DFT results

r2SCAN+U predicts that TiMnGeO₆ (P4₂nm, No. 102) has an elastic stiffness constant C11 of 312 GPa, an elastic stiffness constant C12 of 207 GPa, an elastic stiffness constant C13 of 162 GPa, an elastic stiffness constant C33 of 513 GPa, an elastic stiffness constant C44 of 145 GPa and an elastic stiffness constant C66 of 241 GPa. DFT-r2SCAN predicts that Y8NiAu2 (C2/m) has an elastic stiffness constant C11 of 83.3 GPa, an elastic stiffness constant C12 of 36.7 GPa, an elastic stiffness constant C13 of 45.4 GPa, an elastic stiffness constant C22 of 96.1 GPa, an elastic stiffness constant C23 of 41.9 GPa and an elastic stiffness constant C33 of 83.2 GPa.